At the r2SCAN on r2SCAN+rVV10 geometries level, reacted WF6 (split into F5W (on Al and Ni) and F (on Al)) on bare, unpassivated (110) NiAl (adsorbed at an areal density of 1.08/nm²) (remark: other products may be lower) shows a work function after adsorption of 5.22 eV.
According to r2SCAN on r2SCAN+rVV10 geometries, the adsorbed product of the step Pt(MeCp)Me3 → C9H15Pt* + H* (Pt(MeCp)Me3 dissociates at a C-H bond of the ring's methyl) on bare (111)-oriented iridium surface (adsorbed at an areal density of 0.98/nm²) (remark: the product may have lower forms) has a work function after adsorption of 3.67 eV.
According to r2SCAN on r2SCAN+rVV10 geometries, the adsorbed product of the step SiMe3(NMe2) → SiMe3* + NMe2* on half-monolayer (2×1) phase of O in triply coordinated sites on Mo(110) (adsorbed at an areal density of 0.89/nm²) (remark: the product may have lower forms) has a work function after adsorption of 3.95 eV.
According to r2SCAN on r2SCAN+rVV10 geometries, reacted CF3 (split into CF2 (on Co and Si) and F (on Si)) on Si-terminated bare CoSi2(111) surface (outermost trilayer Si-Co-Si) (adsorbed at an areal density of 0.91/nm²) (remark: other products may be lower) has a work function after adsorption of 5.56 eV.
According to r2SCAN on r2SCAN+rVV10 geometries, intact adsorbed Hf(OMe)4 on (111) face of TiN with a full O adlayer, one-third H-capped, occupying the positions of the missing next N layer (adsorbed at an areal density of 1.08/nm²) (remark: an idealized termination) has a work function after adsorption of 2.90 eV.
At the r2SCAN on r2SCAN+rVV10 geometries level, intact adsorbed SiHCl3 on clean C54 TiSi2(001) surface (adsorbed at an areal density of 0.64/nm²) (remark: the thin slab distorts; the surface is metastable, as it has a lower form; at best metastable, as a reacted form is lower) shows a work function after adsorption of 3.53 eV.
At the r2SCAN on r2SCAN+rVV10 geometries level, intact adsorbed SiH3(NiPr2) on bare Cu(111) (coverage 1.14 per nm²) (remark: at best metastable, as a reacted form is lower) shows a work function after adsorption of 3.72 eV.
At the r2SCAN on r2SCAN+rVV10 geometries level, reacted XeF2 (split into Xe (with no bond to the surface), F (on Ru) and HF (with H from the slab, with no bond to the surface)) on H_fcc/Ru(0001) at θ_H = 1 (adsorbed at an areal density of 0.99/nm²) (remark: other products may be lower) shows a work function after adsorption of 5.69 eV.